Calculated properties

| formula | case | method | remark | result |
|---|---|---|---|---|
| (131) twin boundary in C54 TiSi₂ | a-axis shortest, c-axis longest | r²SCAN | not checked against measurements | grain boundary energy (γgb) 0.543 J/m^2; excess volume divided by interface area, δV -0.03 Å |
| Σ51 (551)[1-10] symmetric tilt grain boundary in CsCl-type IrAl | - | GGA-PBEsol | not checked against measurements | GBE (grain boundary energy) 1.310 J/m^2 |
| fcc Rh Σ99 [11̄0](771) symmetric tilt grain boundary | - | RPBE | the same calculation in r2SCAN missed its lab check; a lower structure may exist; may depend on the cell's size | GBE (grain boundary energy) 1.021 J/m^2 |
| asymmetric 40.5° grain boundary (5 -14 3)/(-5 -13 6) (Σ23) in fcc Al | - | r²SCAN | not checked against measurements; sensitive to the k-points | grain boundary energy (γgb) 0.75 J/m^2 |
| the Σ27 (115)[1-10] symmetric tilt grain boundary in fcc Ir | - | GGA-PBEsol | the same calculation in r2SCAN missed its lab check | GBE (grain boundary energy) 1.795 J/m^2 |
| asymmetric 44.4° grain boundary (1 -11 5)/(-1 -1 1) (Σ21) in bcc W | - | GGA-PBEsol | not checked against measurements | grain boundary energy (γgb) 2.69 J/m^2 |
| the (22-43)[1-100] symmetric tilt grain boundary in hcp Re | - | r²SCAN | this method missed its lab check | grain boundary energy (γgb) 1.579 J/m^2; excess volume divided by interface area, δV 0.16 Å |
| the Σ7 (321)[-111] symmetric tilt grain boundary in fluorite NiSi2 | - | GGA-PBEsol | not checked against measurements | GBE (grain boundary energy) 0.964 J/m^2 |
| (415̄4) twin boundary in TaN of WC structure type | - | RPBE | not checked against measurements; a lower structure may exist | GBE (grain boundary energy) 2.909 J/m^2 |
| (1̄13)-oriented twin boundary within monoclinic HfO₂ | - | HSE | not checked against measurements; may depend on the cell's size | GBE (grain boundary energy) 1.357 J/m^2 |
| the asymmetric 61.9° grain boundary (1 -5 5)/(-7 -1 1) (Σ17) in CsCl-type ScAl | - | GGA-PBEsol | not checked against measurements; a lower structure may exist; may depend on the cell's size | grain boundary energy (γgb) 0.66 J/m^2 |
| Σ17(334)[11̄0] STGB in fcc Cu | - | RPBE | the same calculation in r2SCAN missed its lab check; a lower structure may exist; may depend on the cell's size | GBE (grain boundary energy) 0.494 J/m^2 |
| Σ9 (110) twist grain boundary in bcc Ta | - | r²SCAN | this method missed its lab check; may include another fault beside the boundary | grain boundary energy (γgb) 0.565 J/m^2; excess volume divided by interface area, δV 0.06 Å |
| the (338)[1-10] symmetric tilt grain boundary in C11b MoSi2 | - | RPBE | not checked against measurements | GBE (grain boundary energy) 2.106 J/m^2 |
| the Σ75 (7-51)[11-2] symmetric tilt grain boundary in fcc Au | - | GGA-PBEsol | the same calculation in r2SCAN missed its lab check; a lower structure may exist; may depend on the cell's size; the boundary is a wide layer | GBE (grain boundary energy) 0.457 J/m^2 |
| (112̄1)[11̄00] symmetric tilt GB in hcp Os | - | r²SCAN | this method missed its lab check | grain boundary energy (γgb) 1.308 J/m^2; excess volume divided by interface area, δV 0.06 Å |
| (404̄1) twin boundary in MoP of WC structure type | - | GGA-PBEsol | not checked against measurements | GBE (grain boundary energy) 1.447 J/m^2 |
| Σ3 (110) twist grain boundary in rock-salt ZrN | - | GGA-PBEsol | not checked against measurements | GBE (grain boundary energy) 2.624 J/m^2 |
| the Σ11 (554)/(-1-18)[1-10] asymmetric tilt grain boundary in bcc Mo | - | r²SCAN | this method missed its lab check | grain boundary energy (γgb) 2.152 J/m^2; excess volume divided by interface area, δV 0.28 Å |
| Σ25 (430)[001] symmetric tilt grain boundary in CsCl-type RuAl | - | RPBE | not checked against measurements; may depend on the cell's size | GBE (grain boundary energy) 1.325 J/m^2 |
| hcp Ti (224̄1)[11̄00] symmetric tilt grain boundary | - | GGA-PBEsol | the same calculation in r2SCAN missed its lab check; may depend on the cell's size | GBE (grain boundary energy) 0.586 J/m^2 |
| the Σ39 (752)[-111] symmetric tilt grain boundary in CsCl-type RhAl | - | r²SCAN | not checked against measurements | grain boundary energy (γgb) 1.576 J/m^2; excess volume divided by interface area, δV 0.37 Å |
| Σ17 STGB with boundary plane (223) and tilt axis [11̄0] in cubic rock-salt MgO | - | GGA-PBEsol | not checked against measurements | GBE (grain boundary energy) 2.241 J/m^2 |
| Σ25 (430)[001] symmetric tilt grain boundary in rock-salt TiN | - | r²SCAN | not checked against measurements | grain boundary energy (γgb) 1.936 J/m^2; excess volume divided by interface area, δV 0.36 Å |
| Σ21 (4-21)[11-2] symmetric tilt grain boundary in diamond-cubic C | - | GGA-PBEsol | not checked against measurements | GBE (grain boundary energy) 4.125 J/m^2 |
| Σ35 (513)[11-2] symmetric tilt grain boundary in rock-salt TaC | - | RPBE | not checked against measurements | GBE (grain boundary energy) 2.138 J/m^2 |
| the Σ37 (610)[001] symmetric tilt grain boundary in diamond-cubic Si | - | HSE | not checked against measurements | GBE (grain boundary energy) 0.737 J/m^2 |
| the asymmetric 105° grain boundary (-1 -7 0)/(0 0 1) in C49 ZrSi2 | - | r²SCAN | not checked against measurements | grain boundary energy (γgb) 0.61 J/m^2 |
| 68° asymmetric boundary in hcp ruthenium where an (2̄ 1 1 3) plane meets an (2̄ 1 1 8̄) plane | - | RPBE | not checked against measurements | grain boundary energy (γgb) 1.94 J/m^2 |
| hcp Hf (101̄1)[12̄10] symmetric tilt grain boundary | - | GGA-PBEsol | the same calculation in r2SCAN missed its lab check; sensitive to the k-points | GBE (grain boundary energy) 0.165 J/m^2 |
| Σ9 (111)/(-1-15)[1-10] asymmetric tilt grain boundary in fluorite CoSi2 | - | RPBE | not checked against measurements; may include another fault beside the boundary; a lower structure may exist | GBE (grain boundary energy) 0.826 J/m^2 |
| Σ9 (221) twin boundary in B20 CoSi | - | GGA-PBEsol | not checked against measurements | GBE (grain boundary energy) 1.254 J/m^2 |